Within r2SCAN, the (21-31) surface of Sr7CdAl12O24Se2 [R3m] is found to have a surface formation energy of 1.34 J/m².
Within r2SCAN, Nb5Si3B(21-30) [P6_3/mcm] is found to have a surface formation energy of 2.50 J/m².
PrFeGe3(001) [I4mm] was studied in r2SCAN, where its surface formation energy equals 1.06 J/m².
Fe3Ni4Ga(110) [I4/mmm] was studied in r2SCAN, where its surface formation energy equals 2.21 J/m².
Within r2SCAN, Ti3MoRe2(110) [Cmmm] is found to have a surface formation energy of 2.64 J/m².
Within r2SCAN, Y2IrO6(101) [P2_12_12_1] is found to have a surface formation energy of 1.24 J/m².
Mg18Zn8FeO27(100) [C2/m] was studied in r2SCAN, where its surface formation energy equals 1.01 J/m².
The (100) surface of CuPd16Se31 [P1] was studied in r2SCAN (remark: perhaps lowered by a distortion), where its surface formation energy equals 0.55 J/m².
Within r2SCAN, the (110) surface of CuCdAlS3 [C2221] is found to have a surface formation energy of 0.50 J/m².
Within r2SCAN, the (112) surface of TiTa4W3 [Pmmm] is found to have a surface formation energy of 2.81 J/m².
Within r2SCAN+rVV10, the (201) surface of P [C2/m] is found to have a surface formation energy of 0.16 J/m².
CaZn2Si2(111) [C2/m] was studied in r2SCAN+rVV10, where its surface formation energy equals 0.88 J/m².
Within r2SCAN, Sc2O3(01-12) [R-3c] is found to have a surface formation energy of 1.35 J/m².
ZrPd3(111) [Pm-3m] was studied in r2SCAN, where its surface formation energy equals 1.58 J/m².
Within r2SCAN, Sc3TaRu4(104) [I4/mmm] is found to have a surface formation energy of 2.52 J/m².
Tl3HgBr5(100) [I4/mcm] was studied in r2SCAN, where its surface formation energy equals 0.13 J/m².
Pd5B2(100) [C2/c] was studied in r2SCAN, where its surface formation energy equals 1.58 J/m².
Mn17Fe12(100) [I-43m] was studied in r2SCAN, where its surface formation energy equals 1.98 J/m².
Li4Ag4In(301) [I4/mmm] was studied in r2SCAN, where its surface formation energy equals 0.75 J/m².
Y3Cu2(010) [Cmmm] was studied in r2SCAN, where its surface formation energy equals 0.98 J/m².
Within r2SCAN+rVV10, the (10-3) surface of Tl2TeO3 [P21/c] is found to have a surface formation energy of 0.29 J/m².
ordered Mg0.2Cd0.8Te(121) [I-4] was studied in r2SCAN+rVV10, where its surface formation energy equals 0.51 J/m².
Ta2VB4(114) [Immm] was studied in PBEsol, where its surface formation energy equals 3.35 J/m².
The (01-12) surface of MoCo [R-3m] was studied in r2SCAN, where its surface formation energy equals 2.97 J/m².